Simulation summary

r²SCAN + Boltzmann transport predicts that bcc W(100) with an ordered adlayer of one H atom per primitive surface cell (single primitive cell in the surface plane, no lateral supercell) (remark: this method missed its lab check; the bare face reconstructs in a wider cell; the layer's order was imposed; the layer has no moiré or disorder to scatter from) has a complement of the specularity parameter, 1 - p (0 for specular scattering) of 0.772 and a thickness-normalized surface resistivity contribution, Δρ·t per surface, thick film of 15.01 μΩ cm nm. LAK + Boltzmann transport predicts that hcp Ru(10-10) with 7.6 H atoms per nm², deposited at random and annealed (mean of 2 samples, cut with its top layer 0.78 Å above the next, 92 Å² surface cell) (remark: the same calculation in r2SCAN missed its lab check; the samples are probably one ordered structure) has a complement of the specularity parameter, 1 - p (0 for specular scattering) of 0.622, a direction-averaged (ρ − ρ_bulk)·d per surface of a thick film of 4.20 μΩ cm nm, a one surface's contribution to (ρ − ρ_0)d in a thick film with current along [1-210] of 5.09 μΩ cm nm and a one surface's contribution to (ρ − ρ_0)d in a thick film with current along [0001] of 3.31 μΩ cm nm. LAK + Boltzmann transport predicts that clean, flat fcc Ir(110) surface (single primitive cell in the surface plane, no lateral supercell) (remark: the same calculation in r2SCAN missed its lab check) has a complement of the specularity parameter, 1 - p (0 for specular scattering) of 0.482, a direction-averaged (ρ − ρ_bulk)·d per surface of a thick film of 3.42 μΩ cm nm, a one surface's contribution to (ρ − ρ_0)d in a thick film with current along [1-10] of 2.38 μΩ cm nm, a one surface's contribution to (ρ − ρ_0)d in a thick film with current along [001] of 4.45 μΩ cm nm, a non-specularity 1 − p of electron scattering, unrelaxed geometry (0 if specular) of 0.470 and an excess resistivity × film thickness per surface, thick-film limit, assuming completely diffuse surface scattering of 7.09 μΩ cm nm. PBEsol + Boltzmann transport predicts that the (110) facet of CsCl-type NiAl after random addition of 0.25 ML of native atoms at crystal lattice positions (average of 2 samples, 93 Å² surface supercell) (remark: the same calculation in r2SCAN missed its lab check on pure metals) has a complement of the specularity parameter, 1 - p (0 for specular scattering) of 0.632, a direction-averaged (ρ − ρ_bulk)·d per surface of a thick film of 8.70 μΩ cm nm, a one surface's contribution to (ρ − ρ_0)d in a thick film with current along [001] of 6.84 μΩ cm nm and a one surface's contribution to (ρ − ρ_0)d in a thick film with current along [1-10] of 10.57 μΩ cm nm.